DFT results

RPBE predicts that Cl in fcc Ir: grain-boundary diffusion, Σ9 (221)[1-10] symmetric tilt (remark: the same calculation in r2SCAN missed its lab check) has a Cl_Ir–V_Ir pair migration barrier along [1-10] of 2.01 eV, a Cl_Ir–V_Ir pair migration barrier along [11-4] of 2.32 eV, an energy barrier for Cl interstitial or interstitialcy migration along [1-10] of 0.45 eV and an energy barrier for Cl interstitial or interstitialcy migration along [11-4] of 2.27 eV.